LAK gives monoclinic RbSbO$_2$ [C2/c] (remark: doubtful: it includes the strain energy of another functional's geometry) an E$_f$ of -1.8 eV/atom.